Computed values

Na3AsS3 [P213]; r²SCAN; electrons per atom (filled shells, As 4s) 1.7; band centre from the valence band top (filled shells, As 4s) -10.10 eV; electrons per atom (filled shells, As 4p) 2.8; electrons per atom (filled shells, S 3p) 4.9; band centre from the valence band top (filled shells, S 3p) -1.65 eV
La2FeGe2 [C2/m]; r²SCAN; electrons per atom (filled shells, Ge 4s) 1.4; band centre from the Fermi level (filled shells, Ge 4s) -8.46 eV; electrons per atom (filled shells, Ge 4p) 3.0; band centre from the Fermi level (filled shells, Ge 4p) -2.31 eV
CaScGe2 [Amm2]; r²SCAN; electrons per atom (filled shells, Sc 3d) 1.8; band centre from the Fermi level (filled shells, Sc 3d) -1.57 eV; electrons per atom (filled shells, Ge 4s) 1.5; band centre from the Fermi level (filled shells, Ge 4s) -8.72 eV; electrons per atom (filled shells, Ge 4p) 3.3; band centre from the Fermi level (filled shells, Ge 4p) -2.75 eV
hafnium niobium selenide (HfNbSe4) [C2/m]; r²SCAN+rVV10; electrons per atom (filled shells, Hf 5d) 2.8; electrons per atom (filled shells, Nb 4d) 4.0; electrons per atom (filled shells, Se 4p) 4.4; band centre from the Fermi level (filled shells, Se 4p) -3.36 eV
Ce2PbAt2 [P-3m1]; r²SCAN+rVV10; electrons per atom (filled shells, Ce 5d) 1.8; band centre from the valence band top (filled shells, Ce 5d) -1.92 eV; electrons per atom (filled shells, Ce 4f) 1.2; band centre from the valence band top (filled shells, Ce 4f) -0.08 eV; electrons per atom (filled shells, Pb 6s) 1.5; band centre from the valence band top (filled shells, Pb 6s) -7.71 eV
calcium zinc germanide (Ca3ZnGe3) [C2/m]; r²SCAN; electrons per atom (filled shells, Zn 3d) 10; band centre from the Fermi level (filled shells, Zn 3d) -8.00 eV; electrons per atom (filled shells, Ge 4s) 1.6; band centre from the Fermi level (filled shells, Ge 4s) -8.84 eV; electrons per atom (filled shells, Ge 4p) 3.8; band centre from the Fermi level (filled shells, Ge 4p) -2.75 eV
yttrium indium telluride (YInTe2) [C2/m]; r²SCAN+rVV10; electrons per atom (filled shells, Y 4d) 1.9; electrons per atom (filled shells, In 5s) 1.8; band centre from the valence band top (filled shells, In 5s) -3.80 eV; electrons per atom (filled shells, In 5p) 1.2; electrons per atom (filled shells, Te 5s) 1.7; band centre from the valence band top (filled shells, Te 5s) -11.05 eV
erbium nickel germanide (ErNiGe) [Pnma]; r²SCAN; electrons per atom (filled shells, Ge 4p) 3.2; band centre from the Fermi level (filled shells, Ge 4p) -2.93 eV